Calculated properties

When a neutral Ni vacancy defect (Vac(Ni)) in Mg2Ni3B (magnesium nickel boride) in R-3m, No. 166 (24-atom supercell) is calculated with DFT-PBEsol, the D(E) averaged from about 0.4 eV below to about 0.4 eV above EF is 0.524 states/eV per atom.
We ran DFT-PBEsol on Mo substituting for vanadium (Mo(V)) (site 2 of 3) in V-Ir compound V7Ir in I4/mmm, No. 139 (sublattice concentration 1/28) and found that its D(E) averaged from about 0.4 eV below to about 0.4 eV above EF is 0.908 states/eV per atom.
We ran HSE06+D3(BJ) on a free-standing 2D crystal of tin monoarsenide in R3m, No. 160 (1-layer-thick film) and found that its IP is 5.78 eV.
When a (001)-oriented surface of Cu-Al compound Cu2Al in I4_1/amd, No. 141 (5.6 Å thin film) is calculated with DFT-r2SCAN, the mean distance to the closest neighbouring atom is 2.526 Å, the film thickness (nucleus to nucleus) is 3.555 Å and the shortest interatomic contact is 2.515 Å.
When S substituting for Se (next to 3 Cd and 1 Mg) in MgCd6ZnSe8 in P-42m (1 in 16) is calculated with DFT-HSE06, the calculated maximum gap around the Fermi energy is 1.830 eV and the calculated ε(lowest unoccupied) − ε(highest occupied) is 1.830 eV.
When In substituting for Hg (In(Hg)) in SrHgO2 (strontium mercury oxide) in R-3m, No. 166 (sublattice concentration 1/7) is calculated with MACE-MPA-0 (machine-learned potential), the substitution energy E_sub is -0.41 eV.
We ran DFT-PBEsol on barium iridium trioxide in C2/c, No. 15 and found that its D(E) averaged from about 0.4 eV below to about 0.4 eV above EF is 0.595 states/eV per atom.
When Ca substituting for Ta (Ca(Ta)) in tantalum disilicide in P3_112, No. 151 (sublattice concentration 1/9) is calculated with DFT-r2SCAN, the substitution energy E_sub is 2.93 eV.
When a neutral Cs vacancy in CsNa2Bi in Pmmn (32-atom cell, from the pure elements) is calculated with DFT-r2SCAN, the E_f is 1.89 eV.
When a slab cut parallel to the (110) plane of Ca4Al2N (calcium aluminum nitride) (around 8 Å in thickness, indices relative to the ordered structure's axes) is calculated with MGGAC, the WF is 2.77 eV.
When a (10-11)-oriented surface of α-elemental boron (4.0 Å thin film) is calculated with WC, the IP is 5.33 eV.
When the (11-20) surface of InAl2NAs2 in P3m1 (3.9 Å film) is calculated with DFT-HSE06, the calculated E_gap is 2.38 eV.
When neutral antisite Cu on the Fe sublattice (Cu(Fe)) in Hf-Fe-Cu compound Hf3Fe2Cu in P4/mmm, No. 123 (24-atom supercell, elemental reference states) is calculated with DFT-r2SCAN (remark: doubtful: the cells may be in different spin or electronic states, so their differences needn't come from the stated change), the E_f is -0.23 eV.
When a (110)-oriented surface of Mn-Rh-Co-Zn compound MnRhCoZn in F-43m, No. 216 (4.1 Å thin film) is calculated with DFT (LDA), the net magnetic moment μ is 1.33 μB per atom.
When the (110) surface of Ca2YAg in P4mm (10.3 Å film) is calculated with DFT-r2SCAN, the surface energy is 0.67 J m-2.
We ran r2SCAN+D3(BJ) on a (001)-oriented surface of Mo4AlS8 (molybdenum aluminum sulfide) in I-4m2, No. 119 (14.5 Å thin film) and found that its net magnetic moment μ is 0.07 μB per atom.
When Al substituting for Sn (Al(Sn)) in SnWO5 (tin tungsten oxide) in C2, No. 5 (sublattice concentration 1/4) is calculated with GAM (remark: doubtful: it includes the strain energy of another functional's geometry), the substitution energy E_sub is -0.27 eV.
When a (11-20)-oriented surface of I1 Li2 O6 Y1 in R-3, No. 148 (5.1 Å thin film) is calculated with HISS, the calculated E_gap is 3.76 eV.
When Re substituting for Hf (Re(Hf)) in hafnium germanate in I4_1/a, No. 88 (sublattice concentration 1/10) is calculated with DFT-r2SCAN, the cell spin magnetic moment is 1 μ_B and the largest local spin magnetic moment μ_spin is 0.628 μ_B.
We ran DFT-HSE06 on a (001)-oriented surface of Ag5Se4 (silver selenide) in I4/m, No. 87 (8.6 Å thin film) (remark: doubtful) and found that its D(E) averaged from about 0.2 eV below to about 0.2 eV above EF is 0.256 states/eV per atom.
We ran DFT-PBEsol on a (100)-oriented surface of B1 Co1 La1 N1 in P4/nmm, No. 129 (9.2 Å thin film) and found that its WF is 3.13 eV.
When a (001)-oriented surface of Mg-Y compound MgY2 in Cmcm, No. 63 (8.1 Å thin film) is calculated with DFT-r2SCAN, the D(E) averaged from about 0.2 eV below to about 0.2 eV above EF is 1.497 states/eV per atom.
We ran DFT-PBEsol on a (010)-oriented surface of Al3 Co1 Cu2 Hf2 Zr1 in Amm2, No. 38 (16.7 Å thin film) and found that its D(E) averaged from about 0.2 eV below to about 0.2 eV above EF is 0.730 states/eV per atom.
When a neutral Si vacancy defect (Vac(Si)) (next to 4 Si) in Ge1 Si2 in Pmna, No. 53 (24-atom supercell, Si-rich conditions) is calculated with DFT-r2SCAN, the E_f is 3.45 eV.
We ran DFT-r2SCAN on a (100)-oriented surface of Sr-Pd-Zn-Ga compound SrPdZnGa2 in I-4m2, No. 119 (6.6 Å thin film) and found that its D(E) averaged from about 0.2 eV below to about 0.2 eV above EF is 0.315 states/eV per atom.
When Au substituting for Co in Co2NiAg in I4/mmm (1 in 18) is calculated with DFT-r2SCAN, the substitution energy E_sub is 0.03 eV.
When Sc2Si3 in Fdd2 is calculated with N12-SX, the D(E) averaged from about 0.2 eV below to about 0.2 eV above EF is 0.218 states/eV per atom.
When a neutral interstitial H atom (H(i)) in Mg-In-Ga compound MgIn4Ga4 in I4/mmm, No. 139 (27-atom supercell, elemental reference states) is calculated with DFT-PBEsol (remark: doubtful), the E_f is 0.99 eV.
When a neutral Sr vacancy defect (Vac(Sr)) in SrAl2Te4 (strontium aluminum telluride) in I422, No. 97 (28-atom supercell, elemental reference states) is calculated with DFT-r2SCAN, the E_f is 5.93 eV.
We ran optPBE-vdW on Mg substituting for In (Mg(In)) in Hf-Pd-In compound HfPd2In in P4/mmm, No. 123 (+1.6% biaxial strain in the (001) plane (indexed on the ordered cell), 1 in 8) and found that its D(E) averaged from about 0.4 eV below to about 0.4 eV above EF is 0.557 states/eV per atom.
When a (100)-oriented surface of Ga1 In1 P1 Sb1 in Pmm2, No. 25 (18.9 Å thin film) is calculated with SOGGA, the calculated E_gap is 0.20 eV.
When the Ba-Mg-Pd-Zn compound BaMgPdZn in R3m, No. 160 is calculated with DFT-HSE06, the D(E) averaged from about 0.4 eV below to about 0.4 eV above EF is 0.472 states/eV per atom.